[r²SCAN] Sr3Ca3CoCu2Al3 (Cm) (remark: without LO-TO splitting): highest-frequency Γ mode without LO–TO splitting = 299 cm^-1
[BEEF-vdW] Co3 Si2 Zr1 (P6/mmm, hexagonal) (remark: without LO-TO splitting): highest-frequency Γ mode without LO–TO splitting = 482 cm^-1